Calculated properties

compound  theory  remark  result
interface between Y₀.₉Ge₀.₁O₁.₅₅ and 4H-SiC  DFT (r2SCAN)  a learned potential made the glass  insulator density 4.911 g cm⁻³; insulator ε_∞ 3.689
Fm-3m Co₂FeAl(100) deposited on Pm-3m KMgF₃(100)  r²SCAN+rVV10  this method failed a lab check: work of separation  work of separation W_sep 1.11 J m⁻²
Pm-3n Nb₃Ge(100) deposited on P4₃2₁2 ZnP₂(001)  r²SCAN+rVV10  -  d_min (film–substrate) 2.50 Å; interface dipole -0.14 eV
Zr contact to AlP(001)  r²SCAN with HSE06 band edges  this method failed a lab check: a barrier's change between two contacts on one III–V crystal; this method failed a lab check: a barrier's change between two nitrides or other such compounds on Si or Ge  n-type SBH 0.40 eV; p-type SBH 1.85 eV
P63mc AlN(0001)A on P63/mmc K3Bi(0001)  r²SCAN+rVV10 with HSE06 band edges  -  hole barrier from AlN into K₃Bi -1.63 eV; electron barrier from K₃Bi into AlN 3.85 eV
Pm-3m ScF₃(100) with a Pnma Nb₂C(011) overlayer  r²SCAN+rVV10 with HSE06 band edges  this method failed a lab check: a barrier's change between two metals on one substrate  n-type SBH 1.87 eV; p-type SBH 6.92 eV
P4mm PbTiO3(100) on Pm-3m BaZrO3(110)  r²SCAN+rVV10 with HSE06 band edges  -  hole barrier from PbTiO₃ into BaZrO₃ 0.65 eV; electron barrier from BaZrO₃ into PbTiO₃ -1.17 eV
Fm-3m HfO2(110) on P-4m2 AlGaAs2(100) [zincblende (110)]  r²SCAN+rVV10 with HSE06 band edges  -  hole barrier from HfO₂ into AlGaAs₂ -3.63 eV; electron barrier from AlGaAs₂ into HfO₂ 0.06 eV
Pm-3m Sr₃SnO(100) deposited on I-43d Sc₄C₃(100)  r²SCAN+rVV10  -  d_min (film–substrate) 2.13 Å
interface between Pb(001) and rhombohedral perovskite-structured LaAlO₃(11−20)  r²SCAN+rVV10  this method failed a lab check: a work of adhesion's change between two substrates  work of separation W_sep 0.48 J m⁻²; min(W_sep, 2γ_metal) 0.48 J m⁻²; Young–Dupré contact angle 88 °
P-31c Ti₆O(0001) deposited on P6₃/mmc MoS₂(0001)  r²SCAN+rVV10  this method failed a lab check: work of separation  work of separation W_sep 2.12 J m⁻²
P4₂/mnm MoO₂(100) deposited on Immm LiC(101)  r²SCAN+rVV10  -  d_min (film–substrate) 1.99 Å; interface dipole 0.41 eV
P-3m1 Sb₂Te(0001) deposited on Pnma MoO₃(100)  r²SCAN+rVV10  -  d_min (film–substrate) 3.03 Å; interface dipole -1.97 eV
R-3m CuAlO2(01-12) on Cmcm AgCuS(010)  r²SCAN+rVV10  -  work of separation W_sep 0.57 J m⁻²; d_min (film–substrate) 2.30 Å; interface dipole -0.76 eV
crystalline W₃AlN₄/HfO₂ interface, with 4.5 O/nm² at the interface  r²SCAN with HSE06 band edges  a learned potential made the glass; doubtful  p-type SBH 3.606 eV
interface between Be₀.₆Zr₀.₄O₁.₄ and GaN  r²SCAN with hybrid band edges  a learned potential made the glass  hole barrier from GaN into Be₀.₆Zr₀.₄O₁.₄ 1.33 eV